{"formula": "Zr₃SiO₈", "sg": "R3̄m", "xc": "MACE-MPA-0 (machine-learned potential)", "mean atomic volume [A^3/atom]": 10.6}